Calculated properties

* wolframite indium tantalate, Nb substituting for In, 1 in every 4 substituted: WC calculated maximum bandgap in the neighbourhood of the Fermi energy 2.926 eV, calculated highest occupied to lowest unoccupied eigenvalue gap 0.000 eV
* potassium difluoroiodate(100) surface in No. 29, slab thickness = 12.4 Å: HSE06 hybrid DFT calculated electronic band gap 5.81 eV
* ScAlGe(100) surface in No. 12, slab thickness = 12.3 Å: HSE12+SOC calculated electronic band gap 0.00 eV
* thorium monoantimonide, (110) slab, ~11 Å thick: r2SCAN meta-GGA calculated electronic band gap 0.00 eV
* ZrPd2Sb in P63/mmc, Ge substituting for Sb, 1 in 8: vdW-DF3-opt2 DOS near E$_{F}$ (about ±0.4 eV) 0.557 states/eV per atom
* Rb$_{2}$ZnP$_{2}$Se$_{6}$ in No. 2, neutral missing Rb atom (7-fold site), cell size N$_{atoms}$ = 44: PBEsol+D3(BJ) calculated maximum bandgap in the neighbourhood of the Fermi energy 1.749 eV, calculated highest occupied to lowest unoccupied eigenvalue gap 0.000 eV
* PdTeI in P42/mmc, Cu substituting for Pd, 1 in 8: r²SCAN+rVV10 substitutional energy 0.87 eV
* bixbyite-type vanadium sesquioxide, Mn substituting for vanadium (site 1 of 2), 1 in every 16 substituted: DFT (PBEsol) DOS near E$_{F}$ (about ±0.4 eV) 0.693 states/eV per atom, spin polarization near the Fermi level 94.27 %, net spin magnetization integrated over the cell 33.98 μ_B, maximum atom-resolved spin moment 3.874 μ_B